Calculated properties

[ωB97M-V//ωB97X-D3(BJ)] Mo(C6H6)(CO)⁻ + CO dissociation channel of gas-phase Mo(C6H6)(CO)2⁻ (remark: not checked against measurements): dissociation energy at 0 K = 2.31 eV
[transition-state theory on r²SCAN+rVV10] clean (110) facet of W, reaction Hf(MeCp)2Me(OMe) → Hf(MeCp)2(OMe)* + Me* (Hf(MeCp)2Me(OMe) = methoxo(methyl)bis(methylcyclopentadienyl)hafnium) at a full inhibitor layer of acetylacetone (enol) (bound by Hacac → C5H7O2* + ½ H2; 2.7 per nm²), less one molecule per cell,, supercell area 1.48 nm², p_gas = 10 Pa (remark: not checked against measurements; no saddle was found; the products lie above the transition state; with estimated vibrations): log10(r_fwd / s⁻¹) per site at 250 °C, reverse reaction neglected = 1.4
[rev-vdW-DF2] clean monoclinic HfO2(-111), ordered monolayer of the phosphonic acid C12H27O3P (R-PO(OH)2 → RPO3H* + H*, R = dodecyl, H* on a surface anion), surface density 4.58 molecules per nm², 2 in each cell (remark: not checked against measurements; a proton has passed between the heads, so the equation gives their average form): grafting energy per molecule from the vapour onto the ungrafted surface (favourable when negative) = -3.51 eV, SAM formation energy per area vs the unfunctionalized surface and gas-phase precursor (favorable when negative) = -16.1 eV/nm²
[ωB97M-V//ωB97X-D3(BJ)] gas-phase dissociation AlCl2(StBu)⁺ → AlCl(StBu)⁺ (rearranged) + Cl (remark: not checked against measurements): dissociation energy at 0 K = 2.65 eV
[DD-PBE0 on HSE06 geometries] cubic diamond (C), substitutional Cl atom (Cl_C), charge -2, spin 1/2, about Cs symmetry, nucleus: C with 4 C at 1.48 to 1.56 Å, 1.48 Å from the atom with the most spin, mean of 2 alike: A_iso(¹³C) = -20.5 MHz, dipolar part of the ¹³C hyperfine interaction, (A∥ − A_iso)/2 = 0.84 MHz, Voronoi spin population of the atom = 0.000 electrons
[RPBE ΔSCF on r²SCAN+rVV10 geometries] gaseous aluminium tribromide (AlBr3), Al atom (bonded to 3 Br), molecule in vacuo (remark: its lab check passed, but lacked some of these elements; its calibration, in a metal, may not carry over): Al 2p3/2 binding energy (referenced to the vacuum level, calibrated to one measured line) = 81.97 eV
[scalar-relativistic r²SCAN] neutral He atom interacting with a neutral Rh atom in vacuum, lowest state found, impact parameter b = 0, vs. Ecm (remark: not checked against measurements): r_min(E = 1000 eV) = 0.2701 Å, r_min(E = 3000 eV) = 0.1519 Å
[rev-vdW-DF2] an adlayer of OH on Ni/Si-terminated NiSi(010) (axes b < a < c), 1.16 nm² cell: work function at an adsorbate density of 0.9 nm⁻² = 4.79 eV, Bader net charge per adsorbed species (mean) at 0.9/nm² = -0.82 e, work function at an adsorbate density of 6.9 nm⁻² = 5.00 eV, Bader net charge per adsorbed species (mean) at 6.9/nm² = -0.80 e